{"compound": "4H-SiC", "space_group": "P63mc", "system": "Si on C's site next to interstitial F, on the quasi-cubic site of C, net spin 1 μB at charge +2 and 0 μB at charge +1, in a metastable form at charge +2", "method": "hybrid DFT (HSE06)", "remark": "one charge is never the lowest (negative U); such energies were too low in their lab check", "vertical luminescence energy for conduction-band electron capture, initial defect charge +2 [eV]": 2.63, "vertical absorption energy for exciting a valence band electron to the defect at charge +2 [eV]": 0.51}
{"compound": "Al(N(CH₃)₂)(C₂H₅)₂* on D0₂₃-ZrAl₃(110) (Al-terminated)", "method": "RPBE//rev-vdW-DF2", "remark": "the same calculation in rev-vdW-DF2 missed its lab check; some starts fell apart, so it may be short-lived", "Ead (negative = bound) [eV]": -0.62, "formation energy ΔEf with respect to solid aluminum and gaseous CH₄, NH₃ and H₂ [eV]": 4.71}
{"compound": "alpha-Al2O3", "space_group": "R-3c", "system": "La on Al's site next to Mg on Al's site, charge -1, atom: O with 2 Al at 1.78 to 1.89 Å, 1 Mg at 2.00 Å and 1 La at 2.12 Å, 2.0 Å from the defect", "method": "r²SCAN ΔSCF", "remark": "such values missed their lab check", "O 1s core-level shift (CLS) referenced to the ideal bulk crystal [eV]": -1.43, "O 1s initial-state CLS vs. defect-free bulk [eV]": -1.29, "ΔEB(O 1s) due to final-state effects (vs. the pristine host) [eV]": -0.14}
{"compound": "a Ge dangling bond (backed by two Si and one Ge) near the interface of SiO2 on relaxed Si0.25Ge0.75(001)", "system": "0.9 Å into the Si0.25Ge0.75 from interface 1, total charge 0, reaction: Ge-H + H′2 → Ge-H′ + HH′", "method": "r²SCAN + harmonic transition-state theory", "remark": "one path at one site in one model; the products have a lower arrangement; only H's modes are counted; no tunnelling; the same calculation in HSE06 missed its lab check", "H/D KIE for the reverse step at 125 °C": 3.9, "H/D KIE for the reverse step at 400 °C": 2.7}
{"compound": "Al2O3 on As-terminated In0.5Ga0.5As(001)", "system": "As atom (bonded to 1 O at 2.00 Å, 1 Ga at 2.51 Å and 1 In at 2.70 Å; bonded to the added O; 1.1 Å into the In0.5Ga0.5As from the interface) at an As dangling bond (backed by one Al, one Ga and one In) with added OH (charge 0; 0.6 Å into the In0.5Ga0.5As from the interface) in a stack", "method": "r²SCAN ΔSCF on HSE06 geometries", "remark": "atoms' shifts narrowly missed their lab check; one small model of the interface; the alloy is an ordered stand-in", "As 3d core-level shift relative to the mean binding energy inside defect-free In₀.₅Ga₀.₅As [eV]": 1.03}
{"compound": "tetragonal O₃SrTi", "space_group": "I4/mcm", "system": "Tc substituting for Ti, charge +1, spin 1, about C1 symmetry, nucleus: O with 2 Ti at 1.87 to 2.04 Å and 2 Sr at 2.73 Å, 4.37 Å from the atom with the most spin, mean of 2 alike", "method": "PBEsol on HSE06 geometries", "remark": "some of the distortion may be the host's own", "¹⁷O hyperfine coupling (Axx + Ayy + Azz)/3 [MHz]": -0.46, "anisotropic ¹⁷O hyperfine coupling constant b (A∥ = a + 2b) [MHz]": -0.82, "¹⁷O quadrupole coupling constant [MHz]": -0.43, "spin-up minus spin-down electron count in the atom's Voronoi cell [electrons]": 0.010}
{"compound": "HF₂⁻-mediated Al–N bond scission in the AlN model cluster AlCl₂(H₂O)-NHAl(OH)₂(H₂O) in water", "system": "3 additional explicit waters, etchant concentration 1 mol/L, via initial coordination of the entering group to the metal", "method": "ωB97M-V/SMD//B3LYP-D4", "remark": "this method missed its lab check; includes the metal's uptake of water; the metal may hold too few waters; forms with a further bridge, which can be much lower, were left out", "ΔE_elec of the reactant complex vs. separated reactants [kJ/mol]": -105.1, "electronic energy of the first transition state (Al-F bond formation) relative to the separated reactants [kJ/mol]": -88.7, "relative electronic energy of IM1 with the bond uncleaved and a new non-water group on the metal center (separated reactants as zero) [kJ/mol]": -127.8, "electronic energy of the second transition state relative to the separated reactants (Al-F forms and 2 H transfers) [kJ/mol]": -90.9, "electronic energy of IM2 (uncleaved, with a new non-water group attached to the metal) relative to the sum of the isolated reactant energies [kJ/mol]": -151.2, "electronic energy change from the separated reactants to transition state 3 (Al-N bond dissociation) [kJ/mol]": -107.8}
{"compound": "near-interface Ge_Hf in an a-HfO₂/a-SiO₂ stack", "system": "layer: amorphous HfO₂, distance from interface 2: 0.1 Å, bonded atoms: 7 O", "method": "hybrid DFT (HSE06)", "remark": "one site in one model; includes a wider rearrangement of the stack; not converged with the cell's size; this method missed its lab check", "Fermi level above the amorphous HfO₂ VBM at which charge states 0 and -2 have equal formation energy [eV]": 3.10, "CTL (0/-2) depth below the a-HfO₂ CBM [eV]": 2.46, "Fermi level above the amorphous SiO₂ VBM at which charge states 0 and -2 have equal formation energy [eV]": 3.56, "CTL (0/-2) depth below the a-SiO₂ CBM [eV]": 3.91}
{"compound": "the reaction Si2Cl6* → SiCl2SiCl3* + Cl* on Si-terminated tetragonal MoSi2(112) precovered with 16.9 Si per nm²", "system": "1.24 nm² cell", "method": "r²SCAN+rVV10//rev-vdW-DF2", "remark": "the same calculation in rev-vdW-DF2 missed its lab check on clean surfaces' barriers; the layer has a lower arrangement that the search missed; the surface itself rearranges; counts from the reactant's rearranged layer; DFT didn't follow the whole path; the clean surface's value is doubtful", "ΔEa,app (covered − clean), with gas-phase reference states [eV]": -0.29}
{"compound": "interstitial C atom close to the interface between SiO₂ and 4H-SiC(11̄00)", "system": "0.9 Å into the 4H-SiC from interface 1, bonded to 3 C at charge +2, bonded to 3 C + 1 Si at charge -2", "method": "HISS", "remark": "one site in one model; includes a wider rearrangement of the stack; the defect moves or rebonds away from this site; the same calculation in HSE06 missed its lab check", "effective correlation energy U (negative for negative-U behavior), charge state +1 [eV]": 1.23, "effective correlation energy U (negative for negative-U behavior), charge state 0 [eV]": 1.27, "effective correlation energy U (negative for negative-U behavior), charge state -1 [eV]": 0.60}
{"compound": "rutile O₂Ti", "space_group": "P4₂/mnm", "system": "Ca substituting for Ti", "method": "r²SCAN with HSE06 band edges", "remark": "the host's gap is unsure; the carriers probably lie mostly on the host's atoms", "charge-state transition level (0/−2) referenced to the VBM [eV]": 0.54, "charge-state transition level (0/−2) under the CBM [eV]": 2.83}
{"compound": "vacancy-compensated In-doped HfO₂ in the antipolar Pbca structure, 6.25% In on cation sites, 1.56% V_O on O sites", "system": "polar-phase (111) in-plane lattice, ε∥ = +2%, this phase in its lowest-energy epitaxial orientation, single quasirandom Hf₃₀In₂O₆₃ supercell", "method": "r²SCAN+rVV10", "mean Bader charge on In atoms [e]": 2.01, "mean Bader charge on Hf atoms [e]": 2.73, "mean Bader charge on O atoms [e]": -1.36}
{"compound": "oxygen vacancy near the a-La₂O₃/a-SiO₂ interface", "system": "a-SiO₂ side, 0.1 Å from interface 2, local coordination 2 La + 1 Si", "method": "DFT (r2SCAN)", "remark": "one site in one model; a metastable level in HSE06; a nearby site is lower; a lower state of another sort isn't counted; includes a wider rearrangement of the stack; not converged with the cell's size; the same calculation in HSE06 missed its lab check", "Fermi level above the amorphous La₂O₃ VBM at which charge states +2 and +1 have equal formation energy [eV]": 2.85}
{"compound": "cubic Cu", "space_group": "Fm3̄m", "system": "Pt solute atom at the (111) surface, platinum coverage of one atom per 7.6 Å of step, on unreconstructed vicinal (332) with terraces of width 11.7 Å and close-packed B steps exposing triangular microfacets", "method": "DFT-PBEsol", "remark": "the same calculation in r2SCAN+rVV10 missed its lab check", "energetic preference for the best step site over the best terrace site (positive for accumulation at steps) [eV]": 0.06, "change in step line energy upon Pt segregation from the terrace to the step edge [meV/Å]": -8, "dilute-limit Boltzmann estimate of log10(best step site occupancy/best terrace site occupancy) at 25 °C": 1.0, "dilute-limit Boltzmann estimate of log10(best step site occupancy/best terrace site occupancy) at 200 °C": 0.6, "dilute-limit Boltzmann estimate of log10(best step site occupancy/best terrace site occupancy) at 400 °C": 0.5}
{"compound": "H diffusion along the Cu(111)/Si-terminated 3C-SiC(111) coincidence interface", "system": "surface cell ratio 13:9, misorientation 13.9°, ε1 = -1.4% and ε2 = -1.4% in SiC", "method": "DFT-PBEsol", "remark": "the same calculation in r2SCAN missed its lab check; an idealized interface", "Q ∥ [1̄01] (incl. any defect formation) [eV]": 0.40, "Q ∥ [12̄1] (incl. any defect formation) [eV]": 0.40, "activation energy in the easiest direction minus the bulk value [eV]": 0.00, "activation energy in the easiest direction minus the bulk value, plus the segregation energy [eV]": -0.13}
{"compound": "β-Ga₂O₃", "space_group": "C2/m", "system": "defect pair of an O vacancy and Ti substituting for Ga, Ga site: 6-fold O coordination, mean distance 2.00 Å, O site: 3-fold Ga coordination, mean distance 1.87 Å, net moment 0 μB (q = +1) and 1 μB (q = 0)", "method": "DFT (r2SCAN)", "remark": "the pair isn't bound at some charges; the host also self-traps holes; such values missed their lab check", "emission FWHM at 0 K for hole capture in charge state 0 [eV]": 0.50}